Relaxed structures from a DFT study of Ni on Al's site in Al2O3 (R-3c)

They can include metastable forms, forms that only their symmetry keeps from distorting, and reference structures, such as a clean host or a free molecule. Many lattices were held, and may come from another functional. Learned potentials proposed many of the starting structures, and made any amorphous part.

A supercell with the defect (75 Al, 1 Ni and 114 O atoms, net moment 1 μB), relaxed in HSE06:
190
Lattice="4.7596 10.9917 -4.3321 7.1393 -9.6178 -4.3321 -11.8989 -1.374 -4.3321" pbc="T T T"
Al 0.003 -0.001 -11.082
Al 0.005 -2.751 -10.598
Al -2.375 1.375 -10.591
Al 2.384 1.374 -10.593
O -0.922 -4.125 -9.755
O -0.715 -1.26 -9.766
O 1.465 -0.001 -9.751
O -0.717 1.267 -9.762
O -3.111 -5.384 -9.749
O -3.106 -2.856 -9.746
O 1.652 -2.86 -9.749
O 4.033 -1.262 -9.745
O -3.302 -0.003 -9.747
O 6.218 0.001 -9.745
O 4.033 1.262 -9.746
O -3.108 2.858 -9.748
O 1.654 2.856 -9.749
O -0.925 4.119 -9.748
O -3.112 5.38 -9.747
Al -4.764 -5.498 -8.904
Al 0 -5.496 -8.906
Al -2.351 -1.369 -8.921
Al 2.384 -1.376 -8.906
Al 7.14 -1.373 -8.904
Al 0.001 2.749 -8.907
Al 4.76 2.749 -8.904
Al -4.759 2.753 -8.904
Al -2.385 6.865 -8.902
Al -4.76 -8.245 -8.425
Al -2.388 -4.134 -8.433
Al 2.38 -4.122 -8.423
Al -4.756 0.019 -8.424
Al 0.021 0.008 -8.438
Al 4.761 0.001 -8.423
Al 9.519 0 -8.429
Al -2.379 4.12 -8.422
Al 2.38 4.118 -8.424
Al -4.758 8.243 -8.428
O -3.834 -9.62 -7.588
O -6.411 -8.355 -7.584
O -1.65 -8.357 -7.582
O -4.032 -6.761 -7.582
O 0.727 -6.756 -7.581
O -6.219 -5.499 -7.583
O -1.459 -5.498 -7.583
O 3.301 -5.492 -7.578
O -4.032 -4.238 -7.582
O 0.729 -4.234 -7.581
O 5.489 -4.232 -7.579
O -1.62 -2.652 -7.628
O -6.4 -2.637 -7.575
O 3.108 -2.635 -7.578
O 7.869 -2.635 -7.579
O -3.812 -1.381 -7.551
O 0.925 -1.371 -7.585
O 5.684 -1.37 -7.575
O 10.443 -1.374 -7.586
O -6.402 -0.112 -7.578
O -1.637 -0.068 -7.645
O 3.111 -0.111 -7.58
O 7.869 -0.112 -7.579
O -4.03 1.49 -7.582
O 0.737 1.49 -7.586
O 5.491 1.483 -7.575
O 10.247 1.486 -7.585
O -6.217 2.748 -7.581
O -1.455 2.75 -7.582
O 3.306 2.747 -7.58
O 8.063 2.749 -7.58
O -4.032 4.011 -7.583
O 0.729 4.009 -7.58
O 5.489 4.009 -7.579
O -6.409 5.608 -7.584
O -1.654 5.605 -7.576
O 3.109 5.605 -7.582
O -3.838 6.87 -7.582
O 0.918 6.86 -7.564
O -6.407 8.131 -7.59
O -1.652 8.129 -7.577
O -4.029 9.729 -7.584
Al -7.141 -6.871 -6.739
Al -2.38 -6.872 -6.738
Al 2.377 -6.866 -6.737
Al -4.754 -2.769 -6.703
Al -0.002 -2.745 -6.745
Al 4.76 -2.746 -6.736
Al 9.522 -2.747 -6.744
Al -7.138 1.374 -6.736
Al -2.377 1.368 -6.736
Al 2.382 1.375 -6.739
Al 7.144 1.375 -6.739
Al -4.758 5.495 -6.739
Al -0.003 5.491 -6.733
Al 4.758 5.493 -6.738
Al -2.378 9.617 -6.739
Al 2.38 -9.615 -6.258
Al -4.761 -5.503 -6.255
Al -0.002 -5.494 -6.259
Al 4.758 -5.495 -6.257
Al -7.136 -1.378 -6.253
Ni -2.381 -1.375 -6.316
Al 2.38 -1.37 -6.258
Al 7.143 -1.375 -6.255
Al -9.52 2.747 -6.258
Al -4.758 2.749 -6.254
Al 0.001 2.749 -6.261
Al 4.761 2.747 -6.256
Al -2.378 6.87 -6.256
Al 2.375 6.868 -6.256
Al 7.139 6.868 -6.259
O 4.031 -9.729 -5.416
O 1.65 -8.13 -5.411
O 6.41 -8.132 -5.417
O -0.921 -6.87 -5.415
O 3.835 -6.867 -5.413
O -3.11 -5.62 -5.414
O 1.649 -5.604 -5.415
O 6.41 -5.608 -5.416
O -5.506 -4.027 -5.412
O -0.733 -4.007 -5.418
O 4.028 -4.007 -5.415
O -8.064 -2.75 -5.415
O -3.347 -2.814 -5.393
O 1.444 -2.739 -5.415
O 6.217 -2.748 -5.414
O -10.249 -1.487 -5.423
O -5.489 -1.49 -5.41
O -0.739 -1.478 -5.435
O 4.032 -1.483 -5.412
O -7.868 0.11 -5.416
O 1.647 0.113 -5.416
O 6.427 0.11 -5.394
O -3.128 0.169 -5.407
O -10.442 1.374 -5.417
O -5.686 1.377 -5.413
O -0.921 1.379 -5.42
O 3.841 1.372 -5.413
O -7.87 2.636 -5.415
O 1.653 2.635 -5.416
O 6.413 2.637 -5.414
O -3.109 2.653 -5.415
O -5.489 4.235 -5.415
O -0.726 4.235 -5.413
O 4.032 4.232 -5.415
O -3.303 5.5 -5.413
O 1.458 5.493 -5.409
O 6.215 5.496 -5.416
O -0.73 6.758 -5.409
O 4.03 6.757 -5.417
O 1.65 8.357 -5.415
O 6.409 8.355 -5.422
O 3.836 9.618 -5.421
Al 4.758 -8.243 -4.574
Al -2.385 -4.131 -4.573
Al 2.377 -4.119 -4.574
Al -9.519 -0.001 -4.576
Al -4.761 -0.003 -4.574
Al -0.01 0.013 -4.575
Al 4.764 0 -4.566
Al -2.379 4.127 -4.572
Al 2.38 4.12 -4.572
Al 4.759 8.244 -4.578
Al 2.38 -6.869 -4.091
Al -4.756 -2.756 -4.08
Al -0.01 -2.76 -4.086
Al 4.762 -2.746 -4.088
Al -7.139 1.374 -4.091
Al -2.388 1.38 -4.092
Al 2.381 1.373 -4.092
Al 0.001 5.496 -4.089
Al 4.759 5.495 -4.091
O 0.92 -4.124 -3.25
O -1.656 -2.862 -3.251
O 3.106 -2.859 -3.252
O 0.72 -1.264 -3.262
O -1.459 0.003 -3.254
O 0.728 1.263 -3.251
O 3.107 -5.383 -3.249
O -4.032 -1.26 -3.249
O -6.218 0 -3.248
O 3.305 -0.001 -3.25
O -4.036 1.267 -3.241
O -1.652 2.862 -3.248
O 3.11 2.858 -3.249
O 0.923 4.121 -3.248
O 3.109 5.383 -3.25
Al -2.382 -1.373 -2.414
Al 2.376 -1.374 -2.411
Al -0.002 2.749 -2.407
Al -0.004 0.001 -1.929
